First-principles data

MACE-MPA-0 (machine-learned potential) run on tetragonal Ir3Pt4Cu (P4/mmm) finished: shear modulus (Hill average) = 105.7 GPa, Young's modulus (Hill average) = 280.1 GPa, elastic constant C11 = 449.2 GPa, elastic constant C12 = 174.6 GPa, elastic constant C13 = 213.4 GPa, elastic constant C33 = 320.0 GPa
PET-OMAD-S (machine-learned potential) run on monoclinic Ag5Al2 (C2/c) finished: shear modulus (Hill average) = 35.89 GPa, Young's modulus (Hill average) = 97.04 GPa, Poisson's ratio (Hill average) = 0.352, longitudinal speed of sound in a polycrystal = 4.248 km/s, transverse speed of sound in a polycrystal = 2.030 km/s, elastic Debye temperature = 268.8 K
PET-OMat-S (machine-learned potential) run on tetragonal Ta3W4 (I4/mmm) finished: shear modulus (Hill average) = 80.19 GPa, Young's modulus (Hill average) = 216.9 GPa, elastic constant C11 = 367.4 GPa, elastic constant C12 = 186.2 GPa, elastic constant C13 = 184.0 GPa, elastic constant C33 = 359.6 GPa
PET-OMat-S (machine-learned potential) run on tetragonal Zr4Al (I4/mmm) finished: shear modulus (Hill average) = 31.43 GPa, Young's modulus (Hill average) = 84.43 GPa, Poisson's ratio (Hill average) = 0.343, longitudinal speed of sound in a polycrystal = 4.699 km/s, transverse speed of sound in a polycrystal = 2.296 km/s, elastic Debye temperature = 274.7 K
r²SCAN run on rhombohedral Mg2ScSbO6 (R3) finished: shear modulus (Hill average) = 99.74 GPa, Young's modulus (Hill average) = 251.3 GPa, elastic constant C11 = 313.8 GPa, elastic constant C12 = 120.9 GPa, elastic constant C13 = 104.3 GPa
PET-OMat-S (machine-learned potential) run on cubic Ni6BBi2 (Fm-3m) finished: shear modulus (Hill average) = 4.83 GPa, Young's modulus (Hill average) = 14.32 GPa, elastic constant C11 = 129.9 GPa, elastic constant C12 = 129.1 GPa, elastic constant C44 = 14.13 GPa, Poisson's ratio (Hill average) = 0.481
MACE-MPA-0 (machine-learned potential) run on hexagonal Sc6RuSe2 (P-62m) finished: shear modulus (Hill average) = 30.55 GPa, Young's modulus (Hill average) = 80.91 GPa, elastic constant C11 = 105.9 GPa, elastic constant C12 = 69.97 GPa, elastic constant C13 = 57.92 GPa, elastic constant C33 = 108.1 GPa
PET-OMat-S (machine-learned potential) run on tetragonal CrAg3 (I4/mmm) finished: shear modulus (Hill average) = 29.14 GPa, Young's modulus (Hill average) = 77.57 GPa, Poisson's ratio (Hill average) = 0.331, longitudinal speed of sound in a polycrystal = 3.594 km/s, transverse speed of sound in a polycrystal = 1.806 km/s, elastic Debye temperature = 232.5 K
SevenNet-0 (machine-learned potential) run on AuAgF6 (P312) finished: shear modulus (Hill average) = 7.36 GPa, Young's modulus (Hill average) = 20.31 GPa, elastic constant C11 = 32.35 GPa, elastic constant C12 = 20.99 GPa, elastic constant C13 = 26.60 GPa, elastic constant C33 = 53.23 GPa
PET-OMat-S (machine-learned potential) run on hexagonal V4GaC2As (P-6m2) finished: shear modulus (Hill average) = 113.9 GPa, Young's modulus (Hill average) = 280.0 GPa, elastic constant C11 = 300.3 GPa, elastic constant C12 = 91.18 GPa, elastic constant C13 = 122.7 GPa, elastic constant C33 = 279.7 GPa
SevenNet-l3i5+D3(BJ) (machine-learned potential) run on C3H5As3O8 (Cmc21) (remark: doubtful: the cell is unstable against strain in DFT) finished: shear modulus (Hill average) = 14.22 GPa, Young's modulus (Hill average) = 36.96 GPa, Poisson's ratio (Hill average) = 0.300
Stillinger-Weber (force field) run on tetragonal ordered Hg0.6Zn0.4S (I-4m2) finished: shear modulus (Hill average) = 21.75 GPa, Young's modulus (Hill average) = 59.56 GPa, elastic constant C11 = 121.2 GPa, elastic constant C12 = 50.82 GPa, elastic constant C13 = 60.50 GPa, elastic constant C33 = 97.84 GPa